Calculated properties

According to r2SCAN with semicore states, an O atom (bonded to 2 In and 1 Ga at 1.84 to 2.08 Å) in amorphous In-Ga oxide (In:Ga = 2:1) (defect-free, quenched sample 6) (remark: such values missed their lab check; a learned potential made the glass) has a quadrupole coupling C_Q of ¹⁷O of 5.19 MHz.

At the r2SCAN meta-GGA level, an O atom (bonded to 3 Ga; 2.61 Å from the defect) at interstitial H (charge -1; as H on metal; nearest metals Ga at 1.7 Å, Ga at 1.8 Å, Ga at 2.7 Å, Ga at 3.2 Å and Ga at 3.2 Å) in non-crystalline In-Ga oxide of metal composition In:Ga = 1:5 (remark: such values missed their lab check; a learned potential made the glass; usually not the lowest form at this charge) shows a quadrupole coupling C_Q of ¹⁷O of 5.92 MHz and a field-gradient asymmetry η of 0.10.

According to HSE06 on r2SCAN geometries, an O atom (bonded to 2 In and 1 Ga; 3.73 Å from the defect) at an O vacancy (charge 0; the missing O was bonded to 3 In; nearest metals In at 1.8 Å, In at 2.0 Å, In at 2.5 Å, Zn at 3.4 Å and Ga at 3.5 Å) in a-In–Ga–Zn–O with cation ratio In:Ga:Zn = 2:3:1 (remark: such values missed their lab check; a learned potential made the glass; the sign means little, as η is near 1) has a quadrupole coupling C_Q of ¹⁷O of 4.24 MHz.

According to r2SCAN meta-GGA, an O atom (bonded to 3 Ga; 3.98 Å from the defect) at interstitial H (charge -1; as a hydroxyl; nearest metals Ga at 2.3 Å, Ga at 2.5 Å, Ga at 2.6 Å, Zn at 2.7 Å and Ga at 2.9 Å) in non-crystalline Ga-Zn oxide of metal composition Ga:Zn = 5:1 (remark: such values missed their lab check; a learned potential made the glass; metals trap two of the electrons) has a quadrupole coupling C_Q of ¹⁷O of 6.19 MHz and a field-gradient asymmetry η of 0.38.

According to HSE06 on r2SCAN geometries, an O atom (bonded to 1 In and 2 Ga; 2.97 Å from the defect) at an O vacancy holding two H (charge +2; as one H on metal and a hydroxyl; the missing O was bonded to 2 Ga and 1 Zn; nearest metals Ga at 1.9 Å, Ga at 2.2 Å, Zn at 2.6 Å, Ga at 3.0 Å and Ga at 3.6 Å) in a-In–Ga–Zn–O with cation ratio In:Ga:Zn = 1:4:1 (remark: such values missed their lab check; a learned potential made the glass) has a quadrupole coupling C_Q of ¹⁷O of 5.52 MHz.

At the r2SCAN meta-GGA level, an O atom (bonded to 2 In and 1 Ga; 2.92 Å from the defect) at an O vacancy (charge +2; the missing O was bonded to 2 In and 1 Ga; nearest metals In at 2.2 Å, In at 2.3 Å, Ga at 2.8 Å, Ga at 3.3 Å and Ga at 3.5 Å) in non-crystalline In-Ga oxide of metal composition In:Ga = 1:2 (remark: such values missed their lab check; a learned potential made the glass; includes a lasting rearrangement of the glass) shows a quadrupole coupling C_Q of ¹⁷O of 6.10 MHz and a field-gradient asymmetry η of 0.56.

At the LAK on r2SCAN geometries level, an O atom (bonded to 4 In; 2.59 Å from the defect) at interstitial H (charge -1; as H on metal; nearest metals In at 1.9 Å, In at 1.9 Å, In at 2.5 Å, In at 3.1 Å and In at 3.4 Å) in non-crystalline In-Zn oxide of metal composition In:Zn = 2:1 (remark: such values missed their lab check; a learned potential made the glass; the structure isn't a minimum in HSE06; usually not the lowest form at this charge; includes a lasting rearrangement of the glass) shows a quadrupole coupling C_Q of ¹⁷O of 2.87 MHz.

At the LAK on r2SCAN geometries level, an O atom (bonded to 1 Ga and 2 Zn; 3.32 Å from the defect) at an O vacancy holding one H (charge -1; as H on metal; the missing O was bonded to 1 Ga and 3 Zn; nearest metals Ga at 1.8 Å, Zn at 2.6 Å, Zn at 2.6 Å, Zn at 2.7 Å and Ga at 2.8 Å) in non-crystalline Ga-Zn oxide of metal composition Ga:Zn = 1:1 (remark: such values missed their lab check; a learned potential made the glass; metals trap two of the electrons; includes a lasting rearrangement of the glass) shows a quadrupole coupling C_Q of ¹⁷O of 4.52 MHz.